Simulation summary

At the r²SCAN level, Y5Cu3 (space group P4/mmm) shows a mean Bader charge (Y) of 1.12 e and a mean Bader charge (Cu) of -1.86 e.
According to r²SCAN, the Na-Eu-Sn compound Na8EuSn6 (space group P21/m) has a mean Bader charge (Na) of 0.78 e, a mean Bader charge (Eu) of 1.24 e and a mean Bader charge (Sn) of -1.24 e.
At the r2SCAN+U+rVV10 level, Cd5MnBr12 (cadmium manganese bromide) (space group C2/m) shows a mean Bader charge (Cd) of 1.08 e, a mean Bader charge (Mn) of 1.36 e and a mean Bader charge (Br) of -0.56 e.
At the r²SCAN level, the Sr-Au-In compound SrAu2In2 (space group P4/nmm) shows a mean Bader charge (Sr) of 1.46 e, a mean Bader charge (Au) of -1.10 e and a mean Bader charge (In) of 0.37 e.
At the r2SCAN+rVV10 level, PbTcO4I (space group C2/m) shows a mean Bader charge (Pb) of 1.37 e, a mean Bader charge (Tc) of 2.61 e, a mean Bader charge (O) of -0.88 e and a mean Bader charge (I) of -0.46 e.
According to r2SCAN+rVV10, Y6BeBr10 (space group P-1) has a mean Bader charge (Y) of 1.69 e, a mean Bader charge (Be) of -2.33 e and a mean Bader charge (Br) of -0.78 e.
According to r²SCAN, the Zr-Rh-Cu compound Zr5Rh4Cu (space group P4/mmm) has a mean Bader charge (Zr) of 1.52 e, a mean Bader charge (Rh) of -1.60 e and a mean Bader charge (Cu) of -1.22 e.
According to r2SCAN+rVV10, CsAcGeS4 (space group P21/m) has a mean Bader charge (Cs) of 0.84 e, a mean Bader charge (Ac) of 2.11 e, a mean Bader charge (Ge) of 1.39 e and a mean Bader charge (S) of -1.08 e.
At the r2SCAN+U level, TlAlVF6 (thallium aluminum vanadium fluoride) (space group Imma) shows a mean Bader charge (Tl) of 0.91 e, a mean Bader charge (Al) of 2.64 e, a mean Bader charge (V) of 1.63 e and a mean Bader charge (F) of -0.87 e.
According to r2SCAN+rVV10, Fr6Zn2O5 (francium zinc oxide) (space group Cm) has a mean Bader charge (Fr) of 0.79 e, a mean Bader charge (Zn) of 1.07 e and a mean Bader charge (O) of -1.37 e.
According to r²SCAN, La4Au2N (lanthanum gold nitride) (space group I4/mmm) has a mean Bader charge (La) of 1.44 e, a mean Bader charge (Au) of -1.97 e and a mean Bader charge (N) of -1.82 e.
At the r²SCAN level, the Ti-V-Co compound Ti4VCo3 (space group Pmmm) shows a mean Bader charge (Ti) of 1.16 e, a mean Bader charge (V) of -0.37 e and a mean Bader charge (Co) of -1.43 e.
At the r²SCAN level, YPt4In6 (space group I-42m) shows a mean Bader charge (Y) of 1.79 e, a mean Bader charge (Pt) of -1.27 e and a mean Bader charge (In) of 0.55 e.
According to r²SCAN, Li4Cd2Sn (space group R-3m) has a mean Bader charge (Li) of 0.86 e, a mean Bader charge (Cd) of -0.70 e and a mean Bader charge (Sn) of -2.02 e.
At the r²SCAN level, the Mg-Ir-Pt compound Mg4IrPt3 (space group P4/mmm) shows a mean Bader charge (Mg) of 1.63 e, a mean Bader charge (Ir) of -1.72 e and a mean Bader charge (Pt) of -1.60 e.
At the r²SCAN level, Li2PdP4O12 (space group P-1) shows a mean Bader charge (Li) of 0.92 e, a mean Bader charge (Pd) of 1.03 e, a mean Bader charge (P) of 3.88 e and a mean Bader charge (O) of -1.53 e.
At the r2SCAN+U level, Ag2Mn3Cl8 (silver manganese chloride) (space group R-3m) shows a mean Bader charge (Ag) of 0.65 e, a mean Bader charge (Mn) of 1.46 e and a mean Bader charge (Cl) of -0.71 e.
At the r²SCAN level, the Sc-Pt compound ScPt5 (space group C2/m) shows a mean Bader charge (Sc) of 1.71 e and a mean Bader charge (Pt) of -0.34 e.
At the r2SCAN+rVV10 level, MnFeSe2 (space group P-4m2) shows a mean Bader charge (Mn) of 0.96 e, a mean Bader charge (Fe) of 0.77 e and a mean Bader charge (Se) of -0.87 e.
According to r²SCAN, the Ti-Au-In compound TiAuIn (space group F-43m) has a mean Bader charge (Ti) of 1.49 e, a mean Bader charge (Au) of -1.79 e and a mean Bader charge (In) of 0.30 e.
At the r2SCAN+rVV10 level, TlPb2AcBr8 (thallium lead actinium bromide) (space group P2/m) shows a mean Bader charge (Tl) of 0.69 e, a mean Bader charge (Pb) of 1.23 e, a mean Bader charge (Ac) of 2.18 e and a mean Bader charge (Br) of -0.67 e.
At the r²SCAN level, Pd2AsSe (space group P21/c) shows a mean Bader charge (Pd) of 0.06 e, a mean Bader charge (As) of 0.15 e and a mean Bader charge (Se) of -0.28 e.
At the r²SCAN level, Na2UO4 (space group Pbca) shows a mean Bader charge (Na) of 0.89 e, a mean Bader charge (U) of 2.97 e and a mean Bader charge (O) of -1.19 e.
At the r2SCAN+rVV10 level, K8Sb2Po (space group Immm) shows a mean Bader charge (K) of 0.72 e, a mean Bader charge (Sb) of -2.09 e and a mean Bader charge (Po) of -1.56 e.